First-principles data

MnNiAl2 [P4/mmm] by r2SCAN, quasi-harmonic to first order -> direction-averaged linear expansion coefficient α_L(300 K) computed with the r2SCAN functional 13.0 ppm/°C, mean α_L (r²SCAN, 300–1000 K) 14.1 ppm/°C, r2SCAN Grüneisen parameter γ at 300 K 1.52, α_V B_T (300 K, r²SCAN) 4.41 MPa/K
Cl₂ISb [Pnma, no. 62] by r2SCAN+rVV10, quasi-harmonic to first order -> direction-averaged linear expansion coefficient α_L(300 K) computed with the r2SCAN functional 54.4 ppm/°C, r2SCAN Grüneisen parameter γ at 300 K 1.27, α_V B_T (300 K, r²SCAN) 1.53 MPa/K
GeMgNi₂ [Fm3̄m, no. 225] by r2SCAN, quasi-harmonic to first order -> direction-averaged linear expansion coefficient α_L(300 K) computed with the r2SCAN functional 20.3 ppm/°C, r2SCAN Grüneisen parameter γ at 300 K 2.74, α_V B_T (300 K, r²SCAN) 8.51 MPa/K
sodalite-type Mg₄N₁₂P₆S by r2SCAN, quasi-harmonic to first order -> direction-averaged linear expansion coefficient α_L(300 K) computed with the r2SCAN functional 2.7 ppm/°C, mean α_L (r²SCAN, 300–1000 K) 4.3 ppm/°C, r2SCAN Grüneisen parameter γ at 300 K 0.63, α_V B_T (300 K, r²SCAN) 1.22 MPa/K
IrLa₆O₁₂ [R3̄, no. 148] by r2SCAN, quasi-harmonic to first order -> direction-averaged linear expansion coefficient α_L(300 K) computed with the r2SCAN functional 8.7 ppm/°C, mean α_L (r²SCAN, 300–1000 K) 9.6 ppm/°C, r2SCAN Grüneisen parameter γ at 300 K 1.54, α_V B_T (300 K, r²SCAN) 3.32 MPa/K
Al₃HgNi₂ [R3̄m, no. 166] by r2SCAN, quasi-harmonic to first order -> direction-averaged linear expansion coefficient α_L(300 K) computed with the r2SCAN functional 11.7 ppm/°C, mean α_L (r²SCAN, 300–1000 K) 12.6 ppm/°C, r2SCAN Grüneisen parameter γ at 300 K 1.59, α_V B_T (300 K, r²SCAN) 3.91 MPa/K
L12 CoPt₃ by r2SCAN, quasi-harmonic to first order -> direction-averaged linear expansion coefficient α_L(300 K) computed with the r2SCAN functional 9.5 ppm/°C, mean α_L (r²SCAN, 300–1000 K) 9.8 ppm/°C, r2SCAN Grüneisen parameter γ at 300 K 2.44, α_V B_T (300 K, r²SCAN) 6.83 MPa/K
Y2WO6 [P2/c] by r2SCAN, quasi-harmonic to first order -> direction-averaged linear expansion coefficient α_L(300 K) computed with the r2SCAN functional 7.4 ppm/°C, mean α_L (r²SCAN, 300–1000 K) 8.6 ppm/°C, r2SCAN Grüneisen parameter γ at 300 K 1.39, α_V B_T (300 K, r²SCAN) 3.52 MPa/K
vanadium(II) oxide [Pmmn, no. 59] by r2SCAN, quasi-harmonic to first order -> direction-averaged linear expansion coefficient α_L(300 K) computed with the r2SCAN functional 8.1 ppm/°C, mean α_L (r²SCAN, 300–1000 K) 9.8 ppm/°C, r2SCAN Grüneisen parameter γ at 300 K 1.31, α_V B_T (300 K, r²SCAN) 4.38 MPa/K
CrZrV2O6 [R3] by r2SCAN, quasi-harmonic to first order -> direction-averaged linear expansion coefficient α_L(300 K) computed with the r2SCAN functional 5.1 ppm/°C, mean α_L (r²SCAN, 300–1000 K) 6.5 ppm/°C, r2SCAN Grüneisen parameter γ at 300 K 1.03, α_V B_T (300 K, r²SCAN) 3.01 MPa/K
Al₇BN₈ [Cm, no. 8] by r2SCAN, quasi-harmonic to first order -> direction-averaged linear expansion coefficient α_L(300 K) computed with the r2SCAN functional 3.5 ppm/°C, mean α_L (r²SCAN, 300–1000 K) 5.5 ppm/°C, r2SCAN Grüneisen parameter γ at 300 K 0.92, α_V B_T (300 K, r²SCAN) 2.28 MPa/K
SrCa3Sn4O12 [Pm] by r2SCAN, quasi-harmonic to first order -> direction-averaged linear expansion coefficient α_L(300 K) computed with the r2SCAN functional 8.1 ppm/°C, mean α_L (r²SCAN, 300–1000 K) 9.5 ppm/°C, r2SCAN Grüneisen parameter γ at 300 K 1.49, α_V B_T (300 K, r²SCAN) 3.88 MPa/K, r2SCAN lattice thermal expansion coefficient (1/a)(da/dT) at 300 K 12.0 ppm/°C, α_b (300 K, r2SCAN) 10.8 ppm/°C
CaCuO₆Pt₂ [Cmmm, no. 65] by r2SCAN, quasi-harmonic to first order -> direction-averaged linear expansion coefficient α_L(300 K) computed with the r2SCAN functional 5.2 ppm/°C, mean α_L (r²SCAN, 300–1000 K) 6.6 ppm/°C, r2SCAN Grüneisen parameter γ at 300 K 1.11, α_V B_T (300 K, r²SCAN) 2.97 MPa/K
Ta4Ru2C [Fd-3m] by r2SCAN, quasi-harmonic to first order -> direction-averaged linear expansion coefficient α_L(300 K) computed with the r2SCAN functional 5.5 ppm/°C, mean α_L (r²SCAN, 300–1000 K) 5.9 ppm/°C, r2SCAN Grüneisen parameter γ at 300 K 1.74, α_V B_T (300 K, r²SCAN) 4.41 MPa/K
Al₃Hf₂TaTi [P6mm, no. 183] by r2SCAN, quasi-harmonic to first order -> direction-averaged linear expansion coefficient α_L(300 K) computed with the r2SCAN functional 7.5 ppm/°C, mean α_L (r²SCAN, 300–1000 K) 8.0 ppm/°C, r2SCAN Grüneisen parameter γ at 300 K 1.40, α_V B_T (300 K, r²SCAN) 3.02 MPa/K
yttrium orthoarsenate [P2₁/c, no. 14] by r2SCAN, quasi-harmonic to first order -> direction-averaged linear expansion coefficient α_L(300 K) computed with the r2SCAN functional 6.8 ppm/°C, mean α_L (r²SCAN, 300–1000 K) 8.0 ppm/°C, r2SCAN Grüneisen parameter γ at 300 K 0.98, α_V B_T (300 K, r²SCAN) 2.41 MPa/K
LiAlP2S6 [P-31c] by r2SCAN+rVV10, quasi-harmonic to first order -> direction-averaged linear expansion coefficient α_L(300 K) computed with the r2SCAN functional 15.6 ppm/°C, r2SCAN Grüneisen parameter γ at 300 K 0.62, α_V B_T (300 K, r²SCAN) 1.08 MPa/K, r2SCAN lattice thermal expansion coefficient (1/a)(da/dT) at 300 K 12.5 ppm/°C, α_b (300 K, r2SCAN) 12.5 ppm/°C, α_c (300 K, r²SCAN) 21.9 ppm/°C
MoO₉Te₃ [P31c, no. 159] by r2SCAN+rVV10, quasi-harmonic to first order -> direction-averaged linear expansion coefficient α_L(300 K) computed with the r2SCAN functional 11.8 ppm/°C, mean α_L (r²SCAN, 300–1000 K) 12.6 ppm/°C, r2SCAN Grüneisen parameter γ at 300 K 0.79, α_V B_T (300 K, r²SCAN) 1.81 MPa/K, r2SCAN lattice thermal expansion coefficient (1/a)(da/dT) at 300 K 10.1 ppm/°C, α_b (300 K, r2SCAN) 10.1 ppm/°C
YPd3Se4 [Pm-3n] by r2SCAN, quasi-harmonic to first order -> direction-averaged linear expansion coefficient α_L(300 K) computed with the r2SCAN functional 8.2 ppm/°C, mean α_L (r²SCAN, 300–1000 K) 8.6 ppm/°C, r2SCAN Grüneisen parameter γ at 300 K 1.26, α_V B_T (300 K, r²SCAN) 2.36 MPa/K
GeNiTa [Pnma, no. 62] by r2SCAN, quasi-harmonic to first order -> direction-averaged linear expansion coefficient α_L(300 K) computed with the r2SCAN functional 8.4 ppm/°C, mean α_L (r²SCAN, 300–1000 K) 9.0 ppm/°C, r2SCAN Grüneisen parameter γ at 300 K 1.93, α_V B_T (300 K, r²SCAN) 5.38 MPa/K
NiZn₂ [Cmmm, no. 65] by r2SCAN, quasi-harmonic to first order -> direction-averaged linear expansion coefficient α_L(300 K) computed with the r2SCAN functional 16.4 ppm/°C, mean α_L (r²SCAN, 300–1000 K) 17.1 ppm/°C, r2SCAN Grüneisen parameter γ at 300 K 2.12, α_V B_T (300 K, r²SCAN) 6.84 MPa/K
Cu₂HfZr [P1, no. 1] by r2SCAN, quasi-harmonic to first order -> direction-averaged linear expansion coefficient α_L(300 K) computed with the r2SCAN functional 10.6 ppm/°C, mean α_L (r²SCAN, 300–1000 K) 11.2 ppm/°C, r2SCAN Grüneisen parameter γ at 300 K 1.73, α_V B_T (300 K, r²SCAN) 4.13 MPa/K
Al₃FeN₄ [P6₃mc, no. 186] by r2SCAN, quasi-harmonic to first order -> direction-averaged linear expansion coefficient α_L(300 K) computed with the r2SCAN functional 3.0 ppm/°C, mean α_L (r²SCAN, 300–1000 K) 4.8 ppm/°C, r2SCAN Grüneisen parameter γ at 300 K 0.73, α_V B_T (300 K, r²SCAN) 1.79 MPa/K
dinickel boride [I4/mcm, no. 140] by r2SCAN, quasi-harmonic to first order -> direction-averaged linear expansion coefficient α_L(300 K) computed with the r2SCAN functional 10.3 ppm/°C, mean α_L (r²SCAN, 300–1000 K) 11.8 ppm/°C, r2SCAN Grüneisen parameter γ at 300 K 2.02, α_V B_T (300 K, r²SCAN) 8.20 MPa/K
Cs₂F₆HgPd [Fm3̄m, no. 225] by r2SCAN, quasi-harmonic to first order -> direction-averaged linear expansion coefficient α_L(300 K) computed with the r2SCAN functional 14.6 ppm/°C, mean α_L (r²SCAN, 300–1000 K) 15.6 ppm/°C, r2SCAN Grüneisen parameter γ at 300 K 1.31, α_V B_T (300 K, r²SCAN) 2.81 MPa/K
CoCuHfTi [F4̄3m, no. 216] by r2SCAN, quasi-harmonic to first order -> direction-averaged linear expansion coefficient α_L(300 K) computed with the r2SCAN functional 8.0 ppm/°C, mean α_L (r²SCAN, 300–1000 K) 8.2 ppm/°C, r2SCAN Grüneisen parameter γ at 300 K 1.30, α_V B_T (300 K, r²SCAN) 3.42 MPa/K
Gd₃O₆Sc [Cmc2₁, no. 36] by r2SCAN, quasi-harmonic to first order -> direction-averaged linear expansion coefficient α_L(300 K) computed with the r2SCAN functional 8.8 ppm/°C, mean α_L (r²SCAN, 300–1000 K) 9.9 ppm/°C, r2SCAN Grüneisen parameter γ at 300 K 1.52, α_V B_T (300 K, r²SCAN) 3.65 MPa/K
tetragonal lanthanum carbide by r2SCAN, quasi-harmonic to first order -> direction-averaged linear expansion coefficient α_L(300 K) computed with the r2SCAN functional 9.7 ppm/°C, mean α_L (r²SCAN, 300–1000 K) 10.7 ppm/°C, r2SCAN Grüneisen parameter γ at 300 K 1.39, α_V B_T (300 K, r²SCAN) 2.65 MPa/K
PrScO3 [Pnma] by r2SCAN, quasi-harmonic to first order -> direction-averaged linear expansion coefficient α_L(300 K) computed with the r2SCAN functional 7.4 ppm/°C, mean α_L (r²SCAN, 300–1000 K) 8.7 ppm/°C, r2SCAN Grüneisen parameter γ at 300 K 1.48, α_V B_T (300 K, r²SCAN) 3.72 MPa/K, r2SCAN lattice thermal expansion coefficient (1/a)(da/dT) at 300 K 4.0 ppm/°C, α_b (300 K, r2SCAN) 8.5 ppm/°C
CoReTb [Cmcm, no. 63] by r2SCAN, quasi-harmonic to first order -> direction-averaged linear expansion coefficient α_L(300 K) computed with the r2SCAN functional 8.3 ppm/°C, mean α_L (r²SCAN, 300–1000 K) 8.6 ppm/°C, r2SCAN Grüneisen parameter γ at 300 K 1.49, α_V B_T (300 K, r²SCAN) 3.50 MPa/K
magnesium cobaltite [Pnma, no. 62] by r2SCAN, quasi-harmonic to first order -> direction-averaged linear expansion coefficient α_L(300 K) computed with the r2SCAN functional 7.1 ppm/°C, mean α_L (r²SCAN, 300–1000 K) 9.0 ppm/°C, r2SCAN Grüneisen parameter γ at 300 K 1.42, α_V B_T (300 K, r²SCAN) 4.82 MPa/K
zinc monoselenide by r2SCAN, quasi-harmonic to first order -> direction-averaged linear expansion coefficient α_L(300 K) computed with the r2SCAN functional 7.9 ppm/°C, mean α_L (r²SCAN, 300–1000 K) 8.4 ppm/°C, r2SCAN Grüneisen parameter γ at 300 K 0.88, α_V B_T (300 K, r²SCAN) 1.52 MPa/K; vs lab value: linear thermal expansion coefficient 7.2 10⁻⁶/K (CVD), Grüneisen parameter 0.75 (high-temperature value, thermal expansion)